{"compound": "monoclinic Sr₂Cu(PO₄)₂", "space_group": "C2/m", "method": "r²SCAN", "hole mass (at 5° from a) [m_e]": 5.2, "hole mass (along b) [m_e]": 11, "hole mass (at 5° from the normal to the ab plane) [m_e]": 31}